Calculated properties

1. KCuPdF6 in P2: r²SCAN shifted to the HSE06 gap refractive index along the c axis at 589 nm 1.54, index of refraction for a-polarized light (589 nm) 1.75, refractive index for 589 nm light polarised parallel to the b-axis 1.90
2. Pb2SrS3 in #71: r²SCAN shifted to the HSE06 gap with spin–orbit coupling index of refraction for a-polarized light (589 nm) 3.61, refractive index for 589 nm light polarised parallel to the b-axis 3.94, refractive index along the c axis at 589 nm 3.56
3. HgAsS2 in C2: r²SCAN+rVV10 shifted to the HSE06 gap n (λ = 589 nm, E at 58° to c) 2.86, refractive index for 589 nm light polarised parallel to the b-axis 2.90, refractive index at 589 nm in a direction 28° from the a axis 3.33
4. HfZnCl6 in #163: r²SCAN+rVV10 shifted to the HSE06 gap ordinary refractive index at 589 nm 1.94, refractive index along the c axis at 589 nm 1.89
5. SnTlSbO6 in #102: r²SCAN shifted to the HSE06 gap ordinary refractive index at 589 nm 2.17, refractive index along the c axis at 589 nm 2.18
6. NiLiK3O4 in #15: r²SCAN+U shifted to the HSE06 gap refractive index at 589 nm in a direction 49° from the a axis 1.20, n (λ = 589 nm, E at 34° to c) 1.58, refractive index for 589 nm light polarised parallel to the b-axis 1.89
7. SbB2O4F in P32: r²SCAN shifted to the HSE06 gap ordinary refractive index at 589 nm 1.87, refractive index along the c axis at 589 nm 1.92
8. AlScSr2S5 in #36: r²SCAN shifted to the HSE06 gap index of refraction for a-polarized light (589 nm) 2.38, refractive index for 589 nm light polarised parallel to the b-axis 2.35, refractive index along the c axis at 589 nm 2.33